At the r2SCAN+rVV10 level, RbPH in P1 shows an effective hole mass along a direction 16° from the a axis of 1.3 mₑ, a hole effective mass at 12° from [10−1] of 3.6 mₑ and a hole mass 4° off the (010) normal of 8.0 mₑ. According to r2SCAN+rVV10, rhombohedral Ba2AgO2Cl in R-3m, rhombohedral has an EFG tensor eigenvalue Vzz for O of 8.56 ×10²¹ V/m², an asymmetry parameter of the electric field gradient at O of 0.00, an absolute value of the nuclear quadrupole coupling constant of oxygen of 5.30 MHz, a highest O NQR frequency of 1.59 MHz, an EFG tensor eigenvalue Vzz for Cl of 0.075 ×10²¹ V/m² and an asymmetry parameter of the electric field gradient at Cl of 0.00.